[HSE06] lanthanum–gadolinium co-doped tetragonal ZrO₂ (P42/nmc), on 3.12% and 3.12% of cation sites respectively, with 1.56% of O sites vacant as compensation, zero stress, one Zr₃₀LaGdO₆₃ special quasirandom structure (SQS) (remark: not checked against measurements): shortest lattice parameter of the pseudocubic cell = 5.106 Å, bpc (apc ≤ bpc ≤ cpc) = 5.109 Å, longest pseudocubic axis = 5.219 Å
[r2SCAN+rVV10] HfO₂, tetragonal, S.G. P42/nmc, 6.25% of cation sites occupied by Ti, epitaxially strained to the (111) plane of the polar phase at +2% biaxial strain, in its own lowest-energy orientation, single Hf₃₀Ti₂O₆₄ SQS (remark: not checked against measurements; the tetragonal cell is distorted, and is tetragonal only on average): shortest lattice parameter of the pseudocubic cell = 5.059 Å, bpc (apc ≤ bpc ≤ cpc) = 5.069 Å, longest pseudocubic axis = 5.195 Å
[PBEsol] antipolar orthorhombic (Pbca) ZrO₂ doped with 6.25 cat.% Y, charge-compensated by oxygen vacancies on 1.56% of the O sites, epitaxially strained to the (111) plane of the polar phase at -3% biaxial strain, in its own lowest-energy orientation, single Zr₃₀Y₂O₆₃ SQS (remark: not checked against measurements): shortest lattice parameter of the pseudocubic cell = 4.988 Å, bpc (apc ≤ bpc ≤ cpc) = 5.049 Å, longest pseudocubic axis = 5.200 Å
[PBEsol] Ge-doped monoclinic ZrO₂ (P21/c) with 6.25% of cation sites substituted, epitaxially strained to the (001) plane of the polar phase at +1% biaxial strain, in its own lowest-energy orientation, single Zr₃₀Ge₂O₆₄ SQS (remark: not checked against measurements): shortest lattice parameter of the pseudocubic cell = 5.083 Å, bpc (apc ≤ bpc ≤ cpc) = 5.150 Å, longest pseudocubic axis = 5.332 Å
[PBEsol] Mg-doped m-Hf₀.₅Zr₀.₅O₂ (P21/c), 6.25 cat% Mg, with 3.12% compensating O vacancies, epitaxially strained to the (001) plane of the polar phase at -2% biaxial strain, in its own lowest-energy orientation, single Hf₁₅Zr₁₅Mg₂O₆₂ SQS (remark: not checked against measurements): shortest lattice parameter of the pseudocubic cell = 4.939 Å, bpc (apc ≤ bpc ≤ cpc) = 5.110 Å, longest pseudocubic axis = 5.363 Å
[PBEsol] Al,Ge-codoped m-Hf₀.₅Zr₀.₅O₂ (P21/c), 6.25% Al and 3.12% Ge per cation site, compensating V_O on 1.56% of O sites, zero stress, one Zr₁₅Hf₁₄Al₂GeO₆₃ special quasirandom structure (SQS) (remark: not checked against measurements): shortest lattice parameter of the pseudocubic cell = 5.082 Å, bpc (apc ≤ bpc ≤ cpc) = 5.140 Å, longest pseudocubic axis = 5.295 Å
[r2SCAN+rVV10] tetragonal (P42/nmc) ZrO2 with Sr on 3.12% of the cation sites and compensating vacancies on 1.56% of the O sites, clamped to the polar phase's (111) plane at -1% biaxial strain, in its own lowest orientation, one quasi-random Zr31SrO63 cell (remark: not checked against measurements): shortest lattice parameter of the pseudocubic cell = 5.093 Å, bpc (apc ≤ bpc ≤ cpc) = 5.094 Å, longest pseudocubic axis = 5.200 Å
[HSE06] tetragonal (P42/nmc) HfO₂:Fe with Fe at a cation-site fraction of 18.8% and compensating V_O at an O-site fraction of 4.69%, zero stress, one Hf₂₆Fe₆O₆₁ special quasirandom structure (SQS) (remark: not checked against measurements; the tetragonal cell is distorted, and is tetragonal only on average): shortest lattice parameter of the pseudocubic cell = 5.030 Å, bpc (apc ≤ bpc ≤ cpc) = 5.075 Å, longest pseudocubic axis = 5.136 Å
[r2SCAN+rVV10] tetragonal (P42/nmc) ZrO2 with Ca on 3.12% of the cation sites and compensating vacancies on 1.56% of the O sites, clamped to the polar phase's (001) plane at +1% biaxial strain, in its own lowest orientation, one quasi-random Zr31CaO63 cell (remark: not checked against measurements): shortest lattice parameter of the pseudocubic cell = 5.064 Å, bpc (apc ≤ bpc ≤ cpc) = 5.115 Å, longest pseudocubic axis = 5.326 Å
[PBEsol] tetragonal (P42/nmc) HfO₂ with uncompensated O vacancies on 1.56% of the O sites, Hf₃₂O₆₃ cell, energetically most favorable orientation of this phase when held to the polar phase's (111) plane at +2% equibiaxial strain (remark: not checked against measurements; the tetragonal cell is distorted, and is tetragonal only on average): shortest lattice parameter of the pseudocubic cell = 5.072 Å, bpc (apc ≤ bpc ≤ cpc) = 5.076 Å, longest pseudocubic axis = 5.193 Å
[r2SCAN] C:HfO₂ in the non-polar Pbcn phase, 3.12% C on cation sites, zero stress, one Hf₃₁CO₆₄ special quasirandom structure (SQS) (remark: not checked against measurements): shortest lattice parameter of the pseudocubic cell = 4.886 Å, bpc (apc ≤ bpc ≤ cpc) = 5.223 Å, longest pseudocubic axis = 5.754 Å
[LDA] In/Nb co-doped tetragonal HfO₂ (P42/nmc) with 12.5% In and 12.5% Nb on the cation sites, zero stress, one Hf₂₄In₄Nb₄O₆₄ special quasirandom structure (SQS) (remark: not checked against measurements; the tetragonal cell is distorted, and is tetragonal only on average): shortest lattice parameter of the pseudocubic cell = 5.012 Å, bpc (apc ≤ bpc ≤ cpc) = 5.033 Å, longest pseudocubic axis = 5.144 Å
[LDA] HfO₂, tetragonal, S.G. P42/nmc, 6.25% of cation sites occupied by Ti, zero stress, one Hf₃₀Ti₂O₆₄ special quasirandom structure (SQS) (remark: not checked against measurements): shortest lattice parameter of the pseudocubic cell = 5.003 Å, bpc (apc ≤ bpc ≤ cpc) = 5.003 Å, longest pseudocubic axis = 5.115 Å
[LDA] tetragonal P42/nmc HfO₂ with Al substituting 3.12% of the cation sites and F substituting 1.56% of the anion sites, zero stress, one Hf₃₁AlO₆₃F special quasirandom structure (SQS) (remark: not checked against measurements; the tetragonal cell is distorted, and is tetragonal only on average): shortest lattice parameter of the pseudocubic cell = 5.006 Å, bpc (apc ≤ bpc ≤ cpc) = 5.029 Å, longest pseudocubic axis = 5.127 Å
[HSE06] Sb-doped m-ZrO₂ (P21/c), 12.5 cat% Sb, with 3.12% compensating O vacancies, zero stress, one Zr₂₈Sb₄O₆₂ special quasirandom structure (SQS) (remark: not checked against measurements): shortest lattice parameter of the pseudocubic cell = 5.185 Å, bpc (apc ≤ bpc ≤ cpc) = 5.192 Å, longest pseudocubic axis = 5.402 Å
[r2SCAN] tetragonal (P42/nmc) ZrO2 with S on 6.25% of the anion sites, fully relaxed Zr₃₂O₆₀S₄ supercell (remark: not checked against measurements; the tetragonal cell is distorted, and is tetragonal only on average): shortest lattice parameter of the pseudocubic cell = 5.179 Å, bpc (apc ≤ bpc ≤ cpc) = 5.197 Å, longest pseudocubic axis = 5.347 Å